Within HSE06, the H_i-Ag_Si associate in diamond cubic Si (Fd-3m) (remark: shallow levels aren't counted) is found to have an upper limit of the stable charge-state range of 1 e and a lowest stable charge state of -1 e.
Within r2SCAN+rVV10, the (10-12) surface of Ca2SnSe3 (P-3m1) (ending in Ca2SnSe3 over Ca2SnSe3) is found to have an outward displacement of the outermost Se atoms relative to the slab centre of 0.00 angstrom, an outward displacement of the outermost Ca atoms relative to the slab centre of -0.09 angstrom and an outward displacement of the outermost Sn atoms relative to the slab centre of -0.07 angstrom.
Within r2SCAN, the (10-10) surface of Li3DySb2 (P-3m1) (ending in Li (out of LiSb) over Sb (out of LiSb) and LiDy) is found to have a mean tensile surface stress (τ11 + τ22)/2 of 0.7 N/m.
Within r2SCAN+U, the MgV4O10(001) surface (P-1) (outermost layer a half-occupied layer of Mg, subsurface O) is found to have a surface energy of 0.8 J m-2.
Within r2SCAN+rVV10 with HSE06 band edges, As_P in Ba2In5P5 (Pnma) (4c site (0.08, 0.25, 0.44), most favorable growth conditions for this defect) is found to have a formation energy with the Fermi level at midgap of 0.03 eV.
Te_Cd in ordered Mg0.75Cd0.25Te (P-4m2) (Δμ at the growth limit of lowest defect ΔHf) was studied in r2SCAN+rVV10 with HSE06 band edges, where its formation energy with the Fermi level at midgap equals 1.52 eV.
W on Ta's site in Li7TaO6 (R3) was studied in HSE06, where its (1+/0) level relative to the valence band maximum equals 3.74 eV, its (1+/0) level's depth below the conduction band minimum equals 2.36 eV, its (0/1-) level relative to the valence band maximum equals 4.67 eV, its (0/1-) level's depth below the conduction band minimum equals 1.42 eV, its (1-/2-) level relative to the valence band maximum equals 5.79 eV and its (1-/2-) level's depth below the conduction band minimum equals 0.31 eV.
V_P in CdInPS (R3m) was studied in r2SCAN+rVV10 with HSE06 band edges (remark: further charges may be stable), where its unpaired electron count at charge +3 equals 0.00, its unpaired electron count at charge +1 equals 0.00, its unpaired electron count at charge 0 equals 1 and its unpaired electron count at charge -1 equals 0.00.
Within r2SCAN with HSE06 band edges, N_O in double perovskite Ba2MgWO6 (Fm-3m) is found to have a (0/1-) level relative to the valence band maximum of 1.68 eV and a (0/1-) level's depth below the conduction band minimum of 2.64 eV.
Within r2SCAN, the Rb(211) surface (Im-3m) (outermost layer Rb, subsurface Rb) is found to have a surface energy of 0.1 J m-2.
Within r2SCAN with HSE06 band edges, Rb_La in RbLaW2O8 (C2/m) (remark: further charges may be stable) is found to have a (1-/2-) level relative to the valence band maximum of 1.13 eV and a (1-/2-) level's depth below the conduction band minimum of 4.06 eV.
A dilute Sb solute in ZrAl8C7 (R-3m) was studied in r2SCAN (remark: it replaces Al), where its solution energy at the solubility limit equals 2.39 eV and its volume change ΔV equals 5.4 Å³ per solute atom.
Within r2SCAN, the (010) surface of BiCuPtS3 (P212121) (ending in BiCuPtS3 over BiCuPtS3) is found to have an outward displacement of the outermost Cu atoms relative to the slab centre of -0.40 angstrom, an outward displacement of the outermost Bi atoms relative to the slab centre of -0.24 angstrom and an outward displacement of the outermost Pt atoms relative to the slab centre of -0.23 angstrom.
Within r2SCAN+rVV10 with HSE06 band edges, Tm_Bi in rhombohedral Bi2Te3 (R-3m) (Δμ at the growth limit of lowest defect ΔHf) is found to have an E_form at the VBM (q = +2) of 0.99 eV and an E_form at the VBM (q = 0) of 0.06 eV.
Within r2SCAN+rVV10 with HSE06 band edges, Cd_i in ordered Cd0.5Zn0.5Te (I-42d) (Δμ at the growth limit of lowest defect ΔHf) (remark: further charges may be stable) is found to have an E_form at the VBM (q = +2) of -0.10 eV, an E_form at the VBM (q = +1) of 0.99 eV and an E_form at the VBM (q = 0) of 2.42 eV.
The v_O-As_Si associate in low quartz (SiO2) was studied in HSE06 (remark: at or just beyond a band edge in HSE06), where its (1-/2-) level relative to the valence band maximum equals 7.78 eV and its (1-/2-) level's depth below the conduction band minimum equals 0.01 eV.
Within r2SCAN with HSE06 band edges, v_K in KSc2F7 (Cmmm) (remark: further charges may be stable) is found to have an unpaired electron count at charge 0 of 1 and an unpaired electron count at charge -1 of 0.00.
Within r2SCAN, v_Ni[0] in MnP-type NiSi (Pnma) (Ni-rich) is found to have a formation energy before relaxation of 2.35 eV and a total moment difference (final − initial) of 0.0 μB.
Within r2SCAN, the Cs2WO4(101) surface (Pnma) (outermost layer 2 O, subsurface Cs) is found to have an outward displacement of the outermost O atoms relative to the slab centre of -0.18 angstrom.
V_B[0] in RuB (P-6m2) (B-rich) was studied in r2SCAN, where its energy of formation equals 1.7 eV.
Within HSE06, the v_O-Ca_Hf associate in baddeleyite-type HfO2 (remark: shallow levels aren't counted) is found to have a lowest stable charge state of -2 e.
the orthorhombic MnAl6(111) surface (outermost layer Al, subsurface Al and Al) was studied in r2SCAN, where its surface energy equals 1.2 J m-2.
Within r2SCAN, Lu2Ta2O7 (Fd-3m) is found to have a volume of 12 Å3/atom.
BaPtAl (P4/nmm) was studied in r2SCAN+rVV10, where its volume equals 26 Å3/atom.
A statistically disordered mixed crystal of Ge0.743Pb0.257Te (R3m) was studied in r2SCAN+rVV10, where its mixing enthalpy ΔH_mix equals 25.7 meV atom⁻¹, its mixing enthalpy interaction parameter equals 0.269 eV per shared site, its calculated density equals 6.64 g/cm^3 and its relative volume of mixing ΔV_mix/V_Vegard equals 1.8 %.
V_Al[0] in CuAu-I In0.5Al0.5As (Al-rich) was studied in r2SCAN+rVV10, where its energy of formation equals 4.5 eV.
Within r2SCAN, the La2NCl3(010) surface (Ibam) (outermost layer Cl, subsurface La) is found to have a surface energy of 0.3 J m-2.
The (010) surface of SrCaCoF7 (Pnma) (ending in F over F and SrCaCoF3, from the bulk band edges) was studied in r2SCAN+U, where its VBM depth below vacuum equals 8.8 eV.
Within r2SCAN with HSE06 band edges, Zn_Ga in corundum-type Ga2O3 (Δμ at the growth limit of lowest defect ΔHf) is found to have an E_form at the VBM (q = 0) of 2.21 eV and an E_form at the VBM (q = -1) of 3.65 eV.
rhombohedral AgBiSe2 was studied in r2SCAN, where its nearest-neighbour bond length d(Ag–Se) equals 2.88 angstrom and its nearest-neighbour bond length d(Bi–Se) equals 2.96 angstrom.
Within r2SCAN, the TiPdSi(001) surface (Pnma) (outermost layer Ti, subsurface Si) is found to have a surface energy of 2.4 J m-2.
Within r2SCAN, the Na2PdF4(11-1) surface (P2_1/c) (outermost layer F, subsurface F and F) is found to have a mean tensile surface stress (τ11 + τ22)/2 of 0.3 N/m.